DFT results

- Ti4Mn3Rh [P4/mmm], -1.5% uniaxial strain along [110]: MACE-MPA-0 (machine-learned potential) E_strain 1.626 meV per atom, longitudinal stress in uniaxial tension (+) or compression (−) -2.537 GPa